First-principles data

Pt2S3Te [P-3m1, No. 164] by rVV10 → enthalpy of formation -0.4 eV atom⁻¹
Ba2CdO6W [I4/m, No. 87] by hybrid DFT (HSE06) → computed VBM–CBM gap 4.6 eV